{"compound": "MgPt7", "space_group": "Fm-3m", "system": "(331) face", "method": "r2SCAN", "surface formation energy [J m⁻²]": 1.89}
{"compound": "L12 Al3Ta", "system": "(111) face, slab: large", "method": "BEEF-vdW, on RPBE's structures", "energy of adsorption Ead of oxygen at the BEEF-vdW level [eV]": -1.32}